First-principles data

Calculations on C3A in I4/mmm with r²SCAN shifted to the HSE06 gap yield an onset of direct absorption at 1 per μm of 5.38 eV, a calculated onset above band gap of 1.17 eV, an onset of direct absorption at 10 per μm of 6.57 eV, a direct absorption at 589 nm of 0.00 per μm and an efficiency of an ideal solar cell 0.5 μm thick by direct absorption of 0.0 %.